Computed values

delta-Ga2O3, (1 1 1) facet by DFT (r2SCAN) -> surface energy 0.96 J/m²
CePmN2 [R-3m] by DFT (r2SCAN) -> volume 16.4 Å³ per atom
rhombohedral Sr3(BO3)2 [R-3c] by DFT (r2SCAN) -> density 4.26 g/cm³, energy above competing phases -80 meV/atom, cohesive energy 6.26 eV/atom
HfZnGa2 [P4/mmm] by DFT (r2SCAN) -> bulk modulus 116 GPa
rhombohedral Hf7B10N2 [R-3m], (0001) facet by DFT (r2SCAN) -> work function 4.22 eV
tetragonal SrPbS2 [I4_1/amd], neutral S monovacancy (V(S)) by r2SCAN+rVV10 -> change of the net moment by a vacancy 0.00 μB
(AsF5)15(COF4) [Cm] by r2SCAN+D4 -> net magnetic moment 0.00 μB per atom
Ce4Os7 [P-3m1] by DFT (r2SCAN) (remark: the magnetic order is undecided) -> largest atomic moment 0.57 μB, magnetisation 0.06 T, size of the spin polarisation at Fermi level 46 %, lead of parallel spins over the best other order 2 meV per magnetic atom
trigonal TaMoC [P-3m1] by DFT (r2SCAN) -> net magnetic moment 0.00 μB per atom
cubic ordered Sc3In0.5Ga0.5 [Fm-3m] by DFT (r2SCAN) -> mean energy of a set of vacancies 1.67 eV
hexagonal Y3Sc2Ge3 [P6_3/mcm] by DFT (r2SCAN) -> density 5.19 g/cm³, energy above competing phases 2 meV/atom, cohesive energy 4.93 eV/atom, states at Fermi level 0.48 per eV per atom
InGa3S5 [R32], (10-10) surface by r2SCAN+rVV10 -> ionization potential 5.29 eV
orthorhombic TiTe5 [Cmcm], (0 2 1) facet by r2SCAN+D4 -> work function 4.60 eV
orthorhombic LaScS3 [Pnma] by hybrid DFT (HSE06) -> calculated least direct gap 2.79 eV, calculated band gap with spin-orbit coupling 2.77 eV, density 4.09 g/cm³, energy above competing phases -22 meV/atom
triclinic ordered Hf0.75Zr0.25O2 [P-1] by hybrid DFT (HSE06) -> calculated least direct gap 5.61 eV
tetragonal ZrCuGe2 [P4/nmm], He interstitial (He(i)) by DFT (r2SCAN) (remark: in a cell of 16 atoms) -> binding energy of one added He atom -2.70 eV, volume that one added He atom takes up 7.9 Å³